formula  space group  system  functional  remark  result
RhAl (rhodium aluminide)  Pm-3m, #221  point defect Nb_Rh, rich limits from the elemental reference phases or the onset of spontaneous vacancy formation, neglecting secondary compound phases  PBEsol on r²SCAN geometries  not checked against measurements  dissolution energy of Nb from bulk Nb (Rh-rich) 2.92 eV; dissolution energy of Nb from bulk Nb (Al-rich) 0.98 eV
ZrSi2 (zirconium disilicide)  Cmcm, #63  point defect Pt_i  r2SCAN  not checked against measurements  dissolution energy of Pt, referenced to bulk Pt -0.71 eV
ScAl  Pm-3m  Ti on Al's site, rich limits set by the pure elements or spontaneous vacancies, ignoring other compounds  optB86b-vdW on r²SCAN geometries  not checked against measurements  dissolution energy of Ti from bulk Ti (Sc-rich) -0.38 eV; dissolution energy of Ti from bulk Ti (Al-rich) 0.58 eV
an extra Pt atom in amorphous Ti47N33O20  -  relaxed from the largest voids, mean over sites  RPBE on r²SCAN geometries  not checked against measurements; a learned potential made the glass; the glass settled further at some sites  E_sol (ref. bulk Pt) 0.82 eV
IrAl  Pm-3m, #221  point defect Ge_Ir  r2SCAN  not checked against measurements; the ideal crystal is unstable in this method  solution energy of Ge relative to bulk Ge and bulk Ir 3.69 eV
ZrC (zirconium carbide)  Fm-3m, #225  point defect Cr_Zr  RPBE on r²SCAN geometries  not checked against measurements  solution energy of Cr relative to bulk Cr and bulk Zr 3.36 eV
TiSi2 (titanium disilicide)  Cmcm, #63  point defect Sn_Si, lowest-energy inequivalent site  PBEsol on r²SCAN geometries  not checked against measurements  solution energy of Sn relative to bulk Sn and bulk Si 1.45 eV
HfC (hafnium carbide)  Fm-3m, #225  V_C–B complex, B–Hf coordination number 6, E_f(V_C) included, reference states: rhombohedral α-B and elemental C  PBEsol on rescaled r²SCAN geometries  not checked against measurements  solution energy E_sol excluding zero-point energy 1.23 eV
excess Ir atom in non-crystalline Nb2O5  -  charge q = +2, E_F − E_VBM = E_g/2, mean of the per-cell minimum-energy sites  r²SCAN+rVV10 on r²SCAN geometries  not checked against measurements; a learned potential made the glass; charge or spin leaves the guest in some cells; the glass settled further in some cells  E_sol (ref. bulk Ir) 1.63 eV; solution energy (atomic Ir reference) -5.94 eV
Ni3Si  Pm-3m  Zr on Si's site, rich limits set by the pure elements or spontaneous vacancies, ignoring other compounds  RPBE on r²SCAN geometries  not checked against measurements  dissolution energy of Zr from bulk Zr (Ni-rich) -1.06 eV; dissolution energy of Zr from bulk Zr (Si-rich) 0.65 eV
ZrN (zirconium nitride)  Fm-3m, #225  point defect In_i  optB86b-vdW on r²SCAN geometries  not checked against measurements; it pushes an atom of N off its site  dissolution energy of In, referenced to bulk In 12.11 eV
Ta2C (tantalum hemicarbide)  P-3m1, #164  point defect In_Ta, rich limits from the elemental reference phases or the onset of spontaneous vacancy formation, neglecting secondary compound phases  r2SCAN  not checked against measurements  dissolution energy of In from bulk In (Ta-rich) 3.26 eV; dissolution energy of In from bulk In (C-rich) 2.16 eV
RuSi (ruthenium monosilicide)  Pm-3m, #221  V_Si–Br complex, Br coordinated by 8 Ru and 6 Si, vacancy formation energy included, Br from HBr releasing H2, removed Si referenced to elemental Si  RPBE on rescaled r²SCAN geometries  not checked against measurements  solution energy E_sol excluding zero-point energy 5.62 eV; solution energy including r2SCAN zero-point energy 5.63 eV
NbC (niobium carbide)  Fm-3m, #225  point defect Y_Nb, rich limits from the elemental reference phases or the onset of spontaneous vacancy formation, neglecting secondary compound phases  optB86b-vdW on r²SCAN geometries  not checked against measurements  dissolution energy of Y from bulk Y (Nb-rich) -0.50 eV; dissolution energy of Y from bulk Y (C-rich) -0.63 eV
amorphous phase of In2O3  -  one He atom, lowest-energy site in one cell, centered 2.41 Å from the nearest atom of the pristine glass, shortest contact He–O 2.50 Å  PBE0-D3(BJ) on r²SCAN+rVV10 geometries  not checked against measurements; a learned potential made the glass  incorporation energy relative to the isolated gas species (negative if bound) 0.17 eV
NiSi2 (nickel disilicide)  Fm-3m, #225  point defect In_Si  r2SCAN  not checked against measurements  solution energy of In relative to bulk In and bulk Si 0.79 eV